{"formula": "SrMgPd", "case": "(100) film, about 8 Å thick", "xc": "r²SCAN", "density of states within about 0.2 eV of the Fermi energy [states/eV per atom]": 0.399}
{"formula": "HfTaN(1 0 0)", "sg": "P4/nmm, no. 129", "case": "6.5 Å slab", "xc": "r2SCAN+D3(BJ)+SOC", "density of states within about 0.2 eV of the Fermi energy [states/eV per atom]": 0.639}